NbTa4W [#123] / GGA-PBEsol / average DOS within approximately ±0.2 eV of the Fermi level: 1.109 states/eV per atom
Ba2In6Sn(11-20) [#164], 13.5-Å-thick slab / SG4 / average DOS within approximately ±0.2 eV of the Fermi level: 0.451 states/eV per atom
Au2Ge4Y3 [#12] / HSE / average DOS within approximately ±0.2 eV of the Fermi level: 0.298 states/eV per atom
Cu3Au-type Ir3Nb / SCAN+rVV10 / average DOS within approximately ±0.2 eV of the Fermi level: 0.337 states/eV per atom / mean Fermi velocity ⟨vF⟩: 6.513 10⁵ m/s
GaIrZr4(100) [#97], 13.2-Å-thick slab / r²SCAN / average DOS within approximately ±0.2 eV of the Fermi level: 0.971 states/eV per atom
Co2MgZr(110) [#225], 4.3-Å-thick slab / r2SCAN+rVV10 / average DOS within approximately ±0.2 eV of the Fermi level: 0.910 states/eV per atom
SbSc2Se(100) [#62], 6.8-Å-thick slab / HSE / average DOS within approximately ±0.2 eV of the Fermi level: 0.548 states/eV per atom
HfAs [Cmcm], (010) surface, 9.7 Å film / HSE / average DOS within approximately ±0.2 eV of the Fermi level: 0.461 states/eV per atom
CN3Nb3Zr(11-20) [#156], 7.6-Å-thick slab / HSE / average DOS within approximately ±0.2 eV of the Fermi level: 0.354 states/eV per atom
Ag4Al5(100) [#2], 12.1-Å-thick slab / HSE (remark: doubtful) / average DOS within approximately ±0.2 eV of the Fermi level: 0.312 states/eV per atom
BaCuIrNi(11-20) [#160], 4.2-Å-thick slab / r²SCAN / average DOS within approximately ±0.2 eV of the Fermi level: 0.620 states/eV per atom / spin polarisation of the electronic states near the Fermi level: -51.79 % / maximum atom-resolved spin moment: 0.623 μ_B
Mg3Rh4V(10-10) [#166], 5.0-Å-thick slab / HISS / average DOS within approximately ±0.2 eV of the Fermi level: 0.439 states/eV per atom
NbTi(110) [#129], 6.9-Å-thick slab / r²SCAN / average DOS within approximately ±0.2 eV of the Fermi level: 1.557 states/eV per atom
Te2Y(100) [#129], 11.0-Å-thick slab / HSE (remark: doubtful) / average DOS within approximately ±0.2 eV of the Fermi level: 0.352 states/eV per atom
OV(100) [#129], 9.8-Å-thick slab / WC / average DOS within approximately ±0.2 eV of the Fermi level: 0.412 states/eV per atom
AlNb2Ru3 [#123] / GGA-PBEsol / average DOS within approximately ±0.2 eV of the Fermi level: 0.836 states/eV per atom / Hill-averaged shear modulus GH: 84.31 GPa / modulus of elasticity (Hill average): 226.8 GPa / elastic stiffness coefficient c11: 322.8 GPa / elastic stiffness coefficient c12: 206.8 GPa / elastic stiffness coefficient c13: 194.6 GPa
CoCuPt(110) [#99], 3.8-Å-thick slab / GGA-PBEsol / average DOS within approximately ±0.2 eV of the Fermi level: 0.879 states/eV per atom / spin polarisation of the electronic states near the Fermi level: -54.24 % / maximum atom-resolved spin moment: 2.002 μ_B
MgCu2Zn4 [R-3m], (0001) surface, 18.5 Å film / LDA / average DOS within approximately ±0.2 eV of the Fermi level: 0.284 states/eV per atom
Mo5W4Zr(110) [#123], 6.7-Å-thick slab / HSE (remark: doubtful) / average DOS within approximately ±0.2 eV of the Fermi level: 0.756 states/eV per atom
InTe4Y5(100) [#87], 9.6-Å-thick slab / HSE / average DOS within approximately ±0.2 eV of the Fermi level: 0.419 states/eV per atom
As3MoPTa3(010) [#8], 6.7-Å-thick slab / GGA-PBEsol / average DOS within approximately ±0.2 eV of the Fermi level: 0.682 states/eV per atom
LiC6 [P6/mmm], (10-10) surface, 3.7 Å film / GGA-PBEsol / average DOS within approximately ±0.2 eV of the Fermi level: 0.183 states/eV per atom
CoGaIrSc(110) [#216], 12.9-Å-thick slab / HSE (remark: doubtful: the cells may be in different spin or electronic states, so their differences needn't come from the stated change) / average DOS within approximately ±0.2 eV of the Fermi level: 0.357 states/eV per atom
IrTa(100) [#141], 9.7-Å-thick slab / r2SCAN+rVV10 / average DOS within approximately ±0.2 eV of the Fermi level: 0.719 states/eV per atom
Al2B2Fe3(110) [#65], 11.4-Å-thick slab / HISS / average DOS within approximately ±0.2 eV of the Fermi level: 0.206 states/eV per atom / spin polarisation of the electronic states near the Fermi level: -14.46 % / maximum atom-resolved spin moment: 2.752 μ_B
Ge3Ru4V(100) [#139], 6.3-Å-thick slab / HSE / average DOS within approximately ±0.2 eV of the Fermi level: 0.363 states/eV per atom / maximum atom-resolved spin moment: 1.374 μ_B
TiRh2, (010) film, about 12 Å thick, with Mn for the outermost Ti / HSE03 / average DOS within approximately ±0.2 eV of the Fermi level: 0.747 states/eV per atom / spin polarisation of the electronic states near the Fermi level: -5.70 % / maximum atom-resolved spin moment: 4.410 μ_B
Mg2Y3Au3In [Amm2], (010) surface, 19.5 Å film / r2SCAN+D3(BJ)+SOC / average DOS within approximately ±0.2 eV of the Fermi level: 0.735 states/eV per atom
SrAu2AgZn2 [P-3m1], (11-20) surface, 6.7 Å film / GGA-PBEsol (remark: doubtful) / average DOS within approximately ±0.2 eV of the Fermi level: 0.290 states/eV per atom
PdRh2 [#139] / SOGGA / average DOS within approximately ±0.2 eV of the Fermi level: 1.783 states/eV per atom / mean Fermi velocity ⟨vF⟩: 3.351 10⁵ m/s
Ir8Mo [#139] / SG4 / average DOS within approximately ±0.2 eV of the Fermi level: 0.789 states/eV per atom
SrAg2GaSi [I4mm], (100) surface, 4.4 Å film / vdW-DF2 (remark: doubtful) / average DOS within approximately ±0.2 eV of the Fermi level: 0.455 states/eV per atom